ωB97M-V//r²SCAN+rVV10 predicts that the reaction PH2(tBu) → PH(tBu)* + H* (PH2(tBu) = (tert-butyl)phosphine) on 2×1 reconstruction of the Si0.5Ge0.5 (100) surface terminated with one hydrogen per dimerized atom (lateral cell area: 1.22 nm²) (remark: not checked against measurements; one random arrangement of the alloy) has a ΔE_rxn (separated reactants → adsorbed products) of -0.53 eV.

r²SCAN+rVV10 gives the reaction Hf(MeCp)2Me2 → C14H19Hf* + H* (by C-H scission; Hf(MeCp)2Me2 = dimethylbis(methylcyclopentadienyl)hafnium) on bare C54-TiSi2(001) slab (lateral cell area: 1.57 nm²) (remark: not checked against measurements; other bonds change too; the slab has a lower form) a ΔE_rxn (separated reactants → adsorbed products) of -0.92 eV.

r²SCAN+rVV10 gives the reaction MoO2Cl2 → MoO2Cl* + Cl* at a full inhibitor layer of aniline (bound by aniline → C6H6N* + ½ H2; 3.3 per nm²), less one molecule per cell, on clean Ru(10-10) (lateral cell area: 0.92 nm²) (remark: not checked against measurements; r2SCAN+rVV10's magnetism here may be an artefact) a ΔE_rxn (separated reactants → adsorbed products) of -2.07 eV.

r²SCAN+rVV10 gives the reaction N-H* + RuO4 → N-RuO3(OH)* on Si(100)-(2×1), with one NH2 and one H on each dimer, and every NH2 on the same side of the row (1.18 nm² cell) (remark: not checked against measurements) a ΔE_rxn (separated reactants → adsorbed products) of 0.10 eV.

optB88-vdW//r²SCAN+rVV10 gives the reaction HfCp(NMe2)3 → Hf(C5H5)(NMe2)2* + NMe2* (HfCp(NMe2)3 = (cyclopentadienyl)tris(dimethylamido)hafnium) on wurtzite CoO(0001) with 5.7 bridging OH per nm² (a model of cobalt's native oxide) (1.40 nm² cell) (remark: not checked against measurements; this method nearly closes the oxide's gap) a ΔE_rxn (separated reactants → adsorbed products) of -1.98 eV.

r²SCAN+rVV10 gives the reaction RuO4 → RuO3* + O* at a full inhibitor layer of hexanethiol (bound by HexSH → C6H13S* + ½ H2; 5.6 per nm²) on bare TiN(100) surface (lateral cell area: 1.78 nm²) (remark: not checked against measurements; other bonds change too; the inhibitors move aside, over an unknown barrier) a ΔE_rxn (separated reactants → adsorbed products) of -3.94 eV.

HSE06-D3(BJ)//r²SCAN+rVV10 predicts that the reaction HfCl4 → HfCl3* + Cl* at a full inhibitor layer of FC6H4NH2 (bound by FC6H4NH2 + OH* → C6H5NF* + H2O; 3.3 per nm²) on amorphous HfO2 with 6.7 OH per nm² (1.19 nm² cell) (remark: not checked against measurements; one patch of a glass that a learned potential made) has a ΔE_rxn (separated reactants → adsorbed products) of -2.08 eV.

rev-vdW-DF2//r²SCAN+rVV10 gives the reaction MoO2Cl2 → MoO2Cl* + Cl* on bare W-terminated (0001) surface of WC (lateral cell area: 0.88 nm²) (remark: not checked against measurements) a reaction energy from the separated reactants to the adsorbed products, with the surface annealed of -5.09 eV.